At the ωB97M-V//ωB97X-D3(BJ) level, the IrOI + I⁺ dissociation channel of isolated IrOI$_{2}$⁺ (remark: not checked against measurements; includes a large, rough spin-orbit shift; unsure, as CCSD(T) disagrees; a ground state's spin is unsure; spin-contaminated) shows a ΔE$_{diss}$(0 K) of 3.38 eV.